DFT results

α-GaTe, freestanding sheet, thickness 1 layer by PBE+D4 (remark: doubtful: the k-mesh, or the interpolation on it, may be too coarse) => IP 4.5 eV [observed: GaTe (C2/m): ionisation energy 4.95 eV]